{"formula": "amorphous InGaZnO4 of low density (4.75 g/cm³)", "case": "O atom (bonded to 1 In, 1 Ga and 1 Zn; to 2 In, 1 Ga and 1 Zn without the defect; 3.76 Å from the defect) at an O vacancy (charge 0; the missing O was bonded to 3 In and 1 Ga; nearest metals In at 2.0 Å, Ga at 2.0 Å, In at 2.2 Å, In at 2.5 Å and Zn at 3.5 Å)", "xc": "DFT (r2SCAN)", "remark": "such values missed their lab check; a learned potential made the glass", "quadrupole coupling C_Q of ¹⁷O [MHz]": 4.42, "field-gradient asymmetry η": 0.41}
{"formula": "B-substituted AlN in the layered hexagonal phase, kept flat, with B at 4.17% cation-site occupancy", "case": "wz (0001) in-plane lattice, ε_∥ = 0%, 1 SQS, Al46B2N48", "xc": "r2SCAN+rVV10", "volume per cation site [Å³]": 18.45, "c/a ratio": 1.455, "mean in-plane stress (positive if tensile) [GPa]": -30.6}
{"formula": "reaction Ni(tmeda)Cl* + AlH(CH3)2Cl* → Ni(tmeda)(CH3)Cl* + AlH(CH3)Cl* on Al/Ni-terminated NiAl(110)", "case": "tmeda: tetramethylethylenediamine", "xc": "harmonic transition-state theory on rev-vdW-DF2", "remark": "this method missed its lab check on barriers; only an estimate, as no saddle converged; further bonds break past the saddle", "log10 of the forward rate constant in s⁻¹ (200 °C, per site at unit coverages)": -0.6, "log10 of the forward rate constant in s⁻¹ (300 °C, per site at unit coverages)": 1.8, "log10 of the forward rate constant in s⁻¹ (400 °C, per site at unit coverages)": 3.4}
{"formula": "the reaction Al(N(CH3)2)(acac)* → Al(acac)* + N(CH3)2* on Al/Ir-terminated IrAl(110)", "case": "acac: acetylacetonate", "xc": "rev-vdW-DF2", "Al-N distance in the transition state (breaking bond) [Å]": 2.67, "magnitude of the transition state's imaginary frequency (rigid slab) [cm-1]": 143, "net Bader charge on the adsorbate in the transition state [e]": 0.45, "zero-point correction to the forward barrier [eV]": -0.05}
{"formula": "gaseous ScCl(SH)", "case": "name: chloro(sulfanyl)scandium", "xc": "ωB97M-V//ωB97X-D3(BJ)", "remark": "not checked against measurements", "adiabatic electron affinity [eV]": 1.48}
{"formula": "non-crystalline In–Ga–Zn oxide with [In]:[Ga]:[Zn] = 2:1:1", "case": "Ga atom (bonded to 4 O; 3.38 Å from the defect) at an O vacancy (charge 0; the missing O was bonded to 1 In, 1 Ga and 1 Zn; nearest metals Ga at 1.5 Å, In at 1.9 Å, Zn at 2.5 Å, Ga at 3.4 Å and Zn at 3.5 Å)", "xc": "DFT (r2SCAN)", "remark": "such values missed their lab check; a learned potential made the glass", "quadrupole coupling C_Q of ⁷¹Ga [MHz]": 16.7, "field-gradient asymmetry η": 0.48}
{"formula": "the reaction RuI3* → RuI2* + I* on Ru/Si-terminated CsCl-type RuSi(110)", "xc": "harmonic transition-state theory on optB88-vdW//rev-vdW-DF2", "remark": "the same calculation in rev-vdW-DF2 missed its lab check on barriers", "log10 of the forward rate constant in s⁻¹ (200 °C)": 10.9, "log10 of the forward rate constant in s⁻¹ (300 °C)": 11.2, "log10 of the forward rate constant in s⁻¹ (400 °C)": 11.4, "log10 of the backward rate constant in s⁻¹ (300 °C, per site at unit coverages)": 10.6}
{"formula": "the gas-phase reaction Ta(SiH3)Cl4 → TaCl4 + SiH3", "xc": "PBE0-D3(BJ)", "remark": "not checked against measurements", "bond dissociation enthalpy at 298 K [kJ/mol]": 182.7, "reaction entropy at 298 K and 1 bar [J/(mol K)]": 151}